First-principles data

At the HSE06 level, LT-TiPtGe (-0.75% uniaxial strain along [110]) shows a computed band gap of 1.59 eV. According to DD-RSH-CAM, ZnSbSe2S (space group P-1, #2) has a computed band gap of 1.09 eV. According to PBEsol, YZrTi2P2 (space group I4mm, #107) has a computed band gap of 0.00 eV. According to r²SCAN, Ru3CdSiGe (space group I4/mmm, #139) (on the lattice of Ru3ZnSiGe) has a computed band gap of 0.00 eV.